Calculations on cadmium metaarsenate in P-31m with diffusion Monte Carlo on cohesion (with LDA's fixed nodes, against r2SCAN) yield a correction by diffusion Monte Carlo to the cohesive energy of 0.01 eV per atom. Calculations on Sc2SeS2 in Immm with diffusion Monte Carlo on cohesion (with LDA's fixed nodes, against r2SCAN+rVV10) yield a correction by diffusion Monte Carlo to the cohesive energy of -0.34 eV per atom. With diffusion Monte Carlo on cohesion (with LDA's fixed nodes, against r2SCAN), we obtain for antifluorite dicalcium silicide a correction by diffusion Monte Carlo to the cohesive energy of -0.21 eV per atom. Calculations on α-tellurium(IV) oxide with diffusion Monte Carlo on cohesion (with LDA's fixed nodes, against r2SCAN+rVV10) yield a correction by diffusion Monte Carlo to the cohesive energy of -0.31 eV per atom. Calculations on chalcopyrite-type BeP2Si with diffusion Monte Carlo on cohesion (with LDA's fixed nodes, against r2SCAN+rVV10) yield a correction by diffusion Monte Carlo to the cohesive energy of -0.27 eV per atom. With diffusion Monte Carlo on cohesion (with LDA's fixed nodes, against r2SCAN), we obtain for Be3As2 in I-42d a correction by diffusion Monte Carlo to the cohesive energy of -0.28 eV per atom. With diffusion Monte Carlo on cohesion (with LDA's fixed nodes, against r2SCAN+rVV10), we obtain for tellurium(VI) oxide in R-3c a correction by diffusion Monte Carlo to the cohesive energy of -0.48 eV per atom. Calculations on tetragonal barium carbodiimide with diffusion Monte Carlo on cohesion (with LDA's fixed nodes, against r2SCAN+rVV10) yield a correction by diffusion Monte Carlo to the cohesive energy of -0.14 eV per atom. Calculations on CaMg5Te2O12 in P1 with diffusion Monte Carlo on cohesion (with LDA's fixed nodes, against r2SCAN) yield a correction by diffusion Monte Carlo to the cohesive energy of -0.21 eV per atom. Calculations on rhombohedral tetraaluminium tricarbide with diffusion Monte Carlo on cohesion (with LDA's fixed nodes, against r2SCAN) yield a correction by diffusion Monte Carlo to the cohesive energy of -0.03 eV per atom. Calculations on downeyite (selenious anhydride) with diffusion Monte Carlo on cohesion (with LDA's fixed nodes, against r2SCAN+rVV10) yield a correction by diffusion Monte Carlo to the cohesive energy of -0.29 eV per atom. With diffusion Monte Carlo on cohesion (with LDA's fixed nodes, against r2SCAN+rVV10), we obtain for cubic antiperovskite AsCa3N a correction by diffusion Monte Carlo to the cohesive energy of -0.40 eV per atom. With diffusion Monte Carlo on cohesion (with LDA's fixed nodes, against r2SCAN+rVV10), we obtain for β-trimagnesium diarsenide in P-3m1 a correction by diffusion Monte Carlo to the cohesive energy of -0.28 eV per atom. With diffusion Monte Carlo on cohesion (with LDA's fixed nodes, against r2SCAN), we obtain for strontium nitride iodide in R-3m a correction by diffusion Monte Carlo to the cohesive energy of 0.00 eV per atom. With diffusion Monte Carlo on cohesion (with LDA's fixed nodes, against r2SCAN), we obtain for I2Mg5O12 in R-3 a correction by diffusion Monte Carlo to the cohesive energy of -0.12 eV per atom. Calculations on Be2O5Y2 in C2/c with diffusion Monte Carlo on cohesion (with LDA's fixed nodes, against r2SCAN) yield a correction by diffusion Monte Carlo to the cohesive energy of -0.03 eV per atom. With diffusion Monte Carlo on cohesion (with LDA's fixed nodes, against r2SCAN+rVV10), we obtain for zinc-blende BeS in F-43m a correction by diffusion Monte Carlo to the cohesive energy of -0.31 eV per atom. With diffusion Monte Carlo on cohesion (with LDA's fixed nodes, against r2SCAN+rVV10), we obtain for AsSeI in P3m1 a correction by diffusion Monte Carlo to the cohesive energy of -0.35 eV per atom. Calculations on NaH in Fm-3m with diffusion Monte Carlo on cohesion (with LDA's fixed nodes, against r2SCAN) yield a correction by diffusion Monte Carlo to the cohesive energy of 0.03 eV per atom. Calculations on anti-bixbyite triberyllium diphosphide with diffusion Monte Carlo on cohesion (with LDA's fixed nodes, against r2SCAN+rVV10) yield a correction by diffusion Monte Carlo to the cohesive energy of -0.43 eV per atom. With diffusion Monte Carlo on cohesion (with LDA's fixed nodes, against r2SCAN), we obtain for Mg4Sb2O9 in P-3c1 a correction by diffusion Monte Carlo to the cohesive energy of 0.02 eV per atom. With diffusion Monte Carlo on cohesion (with LDA's fixed nodes, against r2SCAN+rVV10), we obtain for silicon(II) chloride in Pnma a correction by diffusion Monte Carlo to the cohesive energy of -0.03 eV per atom. Calculations on alpha-Al2O3 in R-3c with diffusion Monte Carlo on cohesion (with LDA's fixed nodes, against r2SCAN) yield a correction by diffusion Monte Carlo to the cohesive energy of 0.01 eV per atom. Calculations on NaMgI3 in C2/m with diffusion Monte Carlo on cohesion (with LDA's fixed nodes, against r2SCAN) yield a correction by diffusion Monte Carlo to the cohesive energy of 0.04 eV per atom. With diffusion Monte Carlo on cohesion (with LDA's fixed nodes, against r2SCAN+rVV10), we obtain for ordered Be3As1.5P0.5 in P4_2/nmc a correction by diffusion Monte Carlo to the cohesive energy of -0.41 eV per atom. With diffusion Monte Carlo on cohesion (with LDA's fixed nodes, against r2SCAN), we obtain for cubic perovskite barium zirconium oxide a correction by diffusion Monte Carlo to the cohesive energy of 0.00 eV per atom. Calculations on YHBr2 in P63/mmc with diffusion Monte Carlo on cohesion (with LDA's fixed nodes, against r2SCAN+rVV10) yield a correction by diffusion Monte Carlo to the cohesive energy of -0.01 eV per atom. With diffusion Monte Carlo on cohesion (with LDA's fixed nodes, against r2SCAN), we obtain for Ba3N2O6Zr3 in C2/m a correction by diffusion Monte Carlo to the cohesive energy of 0.00 eV per atom. With diffusion Monte Carlo on cohesion (with LDA's fixed nodes, against r2SCAN), we obtain for Al3Br15La2 in R32 a correction by diffusion Monte Carlo to the cohesive energy of 0.07 eV per atom. With diffusion Monte Carlo on cohesion (with LDA's fixed nodes, against r2SCAN+rVV10), we obtain for ClF2K in I4/mcm a correction by diffusion Monte Carlo to the cohesive energy of -0.23 eV per atom. With diffusion Monte Carlo on cohesion (with LDA's fixed nodes, against r2SCAN+rVV10), we obtain for LiBeN in P21/c a correction by diffusion Monte Carlo to the cohesive energy of -0.20 eV per atom. With diffusion Monte Carlo on cohesion (with LDA's fixed nodes, against r2SCAN+rVV10), we obtain for As2SSe2 in R-3m a correction by diffusion Monte Carlo to the cohesive energy of -0.29 eV per atom.